Calculated properties

| Formula | Space group | Functional | Average interband ε$_{2}$ from 800 to 2500 nm | ⟨σ$_{abs}$⟩/V over the 700–1350 nm band for a small sphere in H₂O [μm² per μm³] | ⟨σ$_{abs}$⟩/V over the 400–700 nm band for a small sphere in H₂O [μm² per μm³] |
|---|---|---|---|---|---|
| Fe5Si | P-3m1 | r2SCAN | 34.6 | 4.9 | 16.6 |